1. cubic CsVF3, neutral H interstitial defect, 30-site supercell, all Δμ = 0 relative to the elemental phases: HSE06 hybrid DFT (remark: doubtful: it includes the strain energy of another functional's geometry) formation energy 2.41 eV
2. Zn3Mo2O9 (space group P2_1/m): AK13 calculated widest band gap in the vicinity of the Fermi level 2.978 eV, calculated energy of the lowest unoccupied state relative to the highest occupied state 2.978 eV
3. ZrTiN (space group C2/m), neutral native N interstitial, 36-site supercell, all Δμ = 0 relative to the elemental phases: PET-MAD-S 1.6 (machine-learned potential) formation energy -3.79 eV
4. UNiSn (space group F-43m): DFT-LDA density of states within about 0.4 eV of the Fermi energy 2.171 states/eV per atom, DOS spin polarization near EF 75.59 %, maximum site-projected spin moment 1.676 μB
5. ZrTe2 (space group P6_3mc), 2D sheet, 2L: rev-vdW-DF2 density of states within about 0.2 eV of the Fermi energy 0.337 states/eV per atom
6. Zr8C4N3O (space group R-3m), neutral vacancy on the N sublattice, 32-site supercell, all Δμ = 0 relative to the elemental phases: DFT (PBEsol) formation energy 3.32 eV
7. A15 V3Al, Sn substitutional on Al, 1/8 substitution: r2SCAN meta-GGA unit-cell edge length a 4.804 angstrom, average nearest-neighbor distance at the 12-coordinate dopant site 2.781 angstrom, lattice volume change on a per-atom basis 1.395 %
8. Co5Pd(10-10) (space group P-3m1), film thickness 13.1 Å: DFT (PBEsol) density of states within about 0.2 eV of the Fermi energy 1.075 states/eV per atom, DOS spin polarization near EF -71.41 %, maximum site-projected spin moment 1.948 μB
9. Ti4ZnN3 (space group P6_3/mmc), C substitutional on N (site 2 of 2), 16.7% C-doped: r2SCAN meta-GGA unit-cell edge length a 3.004 angstrom, cell length c 23.21 angstrom, average nearest-neighbor distance at the 6-coordinate dopant site 2.106 angstrom, lattice volume change on a per-atom basis 1.065 %
10. GaP(001) (space group P4_2/mnm), film thickness 7.7 Å: DFT-LDA ionization potential (IP) 5.72 eV; vs lab value: GaP (F-43m): ionisation energy = 6.01 eV
11. CaPb4Te5 (space group I4/m): DFT (PBEsol) ΔEf -0.62 eV per atom
12. Mg6Y2Zr (space group P6/mmm), neutral Zr-on-Y antisite defect, 27-site supercell, all Δμ = 0 relative to the elemental phases: DFT (PBEsol) formation energy 0.58 eV
13. Sc8PdCu2 (space group C2/m), neutral vacancy on the Cu sublattice, 33-atom simulation cell: r2SCAN meta-GGA density of states within about 0.4 eV of the Fermi energy 0.948 states/eV per atom
14. CaCu2GeSe4(100) (space group I-42m), film thickness 15.2 Å: DFT-LDA calculated smallest valence-to-conduction band gap at the same k-point 0.792 eV
15. Mg2Si (space group P4/nmm), neutral O interstitial, 24-atom cell: r2SCAN meta-GGA density of states within about 0.4 eV of the Fermi energy 0.201 states/eV per atom
16. K2NiCl5 (space group I4mm): DFT (PBEsol) mean atomic volume 26.3 Å3/atom